Computed values

r2SCAN gives monoclinic Cu1 Ni2 Pt8 (C2/m, monoclinic) a field gradient Vzz (Ni) of 4.49 ×10²¹ V/m², a field gradient's asymmetry (Ni) of 0.47, a quadrupole coupling size (Ni) of 17.6 MHz, a highest NQR line (Ni) of 9.10 MHz, a field gradient Vzz (Cu) of -0.31 ×10²¹ V/m² and a field gradient's asymmetry (Cu) of 0.62.
r2SCAN+rVV10 gives tetragonal Br8 Cs1 Na1 Tl2 (I-4, tetragonal) a field gradient Vzz (Cs) of -0.42 ×10²¹ V/m², a field gradient's asymmetry (Cs) of 0.00, a quadrupole coupling size (Cs) of 0.035 MHz, a highest NQR line (Cs) of 0.007 MHz, a field gradient Vzz (Na) of 0.24 ×10²¹ V/m² and a field gradient's asymmetry (Na) of 0.00.
r2SCAN predicts that orthorhombic ordered Mg1.5Zn4.5Al (Immm, orthorhombic) has a field gradient Vzz (Al) of 1.17 ×10²¹ V/m², a field gradient's asymmetry (Al) of 0.64, a quadrupole coupling size (Al) of 4.16 MHz and a highest NQR line (Al) of 1.17 MHz.
r2SCAN gives BaNiGe3 (I4mm) a field gradient Vzz (Ba) of 2.09 ×10²¹ V/m², a field gradient's asymmetry (Ba) of 0.00, a quadrupole coupling size (Ba) of 11.9 MHz, a highest NQR line (Ba) of 5.95 MHz, a field gradient Vzz (Ni) of -2.00 ×10²¹ V/m² and a field gradient's asymmetry (Ni) of 0.00.